formula, symmetry, case, functional, strain energy [meV/atom], average in-plane stress (tensile positive) [GPa]
Cd2Hg3Se2Te3, #44, -1.5% equibiaxial strain in (001), DFT (PBEsol), 1.954, -0.631